Calculated properties

| Compound | Symmetry | Method | Remark | Energy relative to the composition-weighted average of In$_{4}$As$_{3}$Sb and In$_{4}$N$_{3}$Sb in their Pmm2 forms [meV atom⁻¹] |
|---|---|---|---|---|
| In$_{4}$As$_{2}$NSb | No. 6 | DFT-LDA | doubtful: the cell and its end members may not have kept one structure | 68.86 |